Computed values

Crystal; System; Method; Ru-O bond length in the transition state (breaking bond) [Å]; Magnitude of the TS imaginary frequency with the slab atoms held fixed [1/cm]; net charge on the adsorbate at the saddle point (Bader partitioning) [e]; ΔE_ZPE‡ for the forward reaction [eV]
reaction RuO(tmm)* → Ru(tmm)* + O* on Ru(10-11); tmm: trimethylenemethane; rev-vdW-DF2; 2.28; 110; -1.06; -0.03